First-principles data

## Ru monomer on Co(0001) with a quarter of the first-layer atoms replaced by Pb
RPBE results
remark: the added element's arrangement is assumed
nearest-neighbor Co distance at the saddle point of the minimum-barrier hop: 2.23 Å
elevation above the unadsorbed surface's outermost atom at the activated state of the easiest hop: 0.64 Å
Bader charge in the transition state (TS) of the easiest hop: -0.23 e
absolute Hirshfeld spin moment of the adatom at the saddle point of the easiest hop: 1.60 Bohr magnetons